First-principles data

CHGNet 0.3.0 (machine-learned potential) run on Ge2SSe, 2D sheet (remark: doubtful: it relaxed to a cell whose proportions differ from the given one's by over 8%; without LO-TO splitting) finished: ω_max(Γ) = 234 cm^-1
PBE+U run on CsNi2F5 (Imma) finished: average volume per atom = 16.6 Å³ per atom
MACE-MPA-0 (machine-learned potential) run on AgNbS3 (R3c) finished: average volume per atom = 20.8 Å³ per atom
DFT-PBE run on InGaAlAs3 (P3m1) finished: average volume per atom = 25.6 Å³ per atom
GFN1-xTB (tight binding) run on wurtzite AlAs (P63mc) finished: VRH shear modulus G = 27.43 GPa, polycrystalline Young's modulus (Hill) = 72.44 GPa, single-crystal elastic constant C11 = 106.2 GPa, single-crystal elastic constant C12 = 54.31 GPa, single-crystal elastic constant C13 = 37.64 GPa, single-crystal elastic constant C33 = 134.2 GPa [measured: AlAs (F-43m): shear modulus 44 GPa, Young's modulus 116 GPa]
DFT-r2SCAN run on ZrSnS4 (Pc) finished: me* = 0.64 mₑ
DFT-PBEsol run on Ag6Cu6Sn3Sb (Pmm2), -4.5% biaxial strain in the (001) plane, other dimensions held finished: nearest-neighbor distance averaged over all atoms = 2.673 angstrom, minimum distance from Ag to its nearest neighbors = 2.637 angstrom, largest Ag–ligand distance in the first coordination shell = 3.061 angstrom
MACE-MPA-0 (machine-learned potential) run on Sr3HfTiO7 (I4mm), +1.5% uniaxial strain along [001], other dimensions held finished: strain energy Es = 2.325 meV/atom, applied uniaxial stress (σ > 0 for tension) = 3.416 GPa
DFT-r2SCAN run on MnB2 (P6/mmm) (remark: not the ground state) finished: magnetic moment = 0.96 μ_B/atom [measured: saturation moment per atom 0.0633 μB (AlB2 type)]
HSEsol run on Sr3HfTi2O9 (P4/mmm) finished: calculated VBM–CBM gap = 3.11 eV
RPBE run on TiSSe, 2D sheet, -1.5% uniaxial strain in its plane, at right angles to a shortest lattice vector finished: work function Φ = 5.30 eV
CHGNet 0.3.0 (machine-learned potential) run on PbTe (P63/mmc), -4.5% biaxial strain in the (0001) plane, other dimensions held finished: strain energy Es = 35.36 meV/atom, mean biaxial stress (tension positive) = -3.910 GPa
revPBE run on AuAgSn3 (C2), +4.5% uniaxial strain along [100] finished: density of states N(E) averaged over approximately EF ± 0.2 eV = 0.401 states/eV per atom
DFT (LDA) run on In2AlPSb2 (I-4m2) finished: θD^el = 257.7 K
DFT-PBE run on Sc3Ga3WO12 (R3), on the lattice of In3Ga3WO12 finished: harmonic mean of the directional hole effective masses = 2.438 mₑ
DFT-r2SCAN run on B2 AgY finished: density of states N(E) averaged over approximately EF ± 0.2 eV = 0.596 states/eV per atom, average band velocity magnitude at EF = 6.012 10⁵ m/s
HSE06@PBE run on GaAl4Sb5 (Imm2), -2.25% biaxial strain in the (010) plane, other dimensions held finished: calculated VBM–CBM gap = 1.46 eV [measured: Al0.8Ga0.2Sb (alloy, F-43m): band gap 1.49 eV (300 K, cast ingot, p-type 8.6e17 to 2.8e18 cm-3, optical)]
vdW-DF-cx run on Ca3SnCl8 (P3m1) finished: me* = 0.63 mₑ
SevenNet-0 (machine-learned potential) run on AlSb (Pmmn) finished: min. optical phonon freq. at Γ (imag. as negative) = 15.78 cm^-1
DFT-PBEsol run on Li6NAs (P-6m2) finished: calculated VBM–CBM gap = 0.25 eV
rev-vdW-DF2 run on GeBiSb3Te7 (P3m1), -2.4% uniaxial strain along [1-100] finished: average volume per atom = 31.7 Å³ per atom
GW (G₀W₀@PBEsol) run on NaLiAl2O4 (C2/m) (remark: doubtful: the step to a band edge, which was taken from another method's bands, may not hold here) finished: calculated VBM–CBM gap = 8.42 eV
PET-OMAD-S+D3(BJ) (machine-learned potential) run on Hf2TiS3Se3 (P3m1), +1.2% biaxial strain in the (0001) plane finished: strain energy Es = 2.589 meV/atom, mean biaxial stress (tension positive) = 1.671 GPa
DFT-PBEsol run on KLi2F3 (Immm), at 4.5 GPa finished: average volume per atom = 11.1 Å³ per atom